When a C atom (in C6H13O3V; bonded to 3 H and C; C-C 1.52 Å; one of 2 alike) of the adsorbed product of the step O-VO(OiPr)2* + H → O-VO(OiPr)(OCMe2)* + H2 (earlier: VO(OiPr)3 binds at O-H and loses OiPr as iPrOH) on α-cristobalite SiO<sub>2</sub> (101) with silanol number α<sub>OH</sub> = 4.9 nm⁻² (single silanols) (adsorbed at an areal density of 0.61/nm²) is calculated with HSE06 ΔSCF on r²SCAN+rVV10 geometries (remark: not checked against measurements; the product may have lower forms), the core-level C 1s binding-energy shift (relative to C bonded to 3 H and C in gaseous VO(OiPr)3) is -0.56 eV.

When a C atom (bonded to 3 H and C; one of 3 alike) of intact adsorbed GaEt3 on bare m-HfO<sub>2</sub>(001) surface (adsorbed at an areal density of 0.95/nm²) is calculated with HSE06 ΔSCF on r²SCAN+rVV10 geometries (remark: not checked against measurements; the surface is metastable, as it has a lower form), the core-level C 1s binding-energy shift (relative to C bonded to 3 H and C in gaseous GaEt3) is -0.52 eV.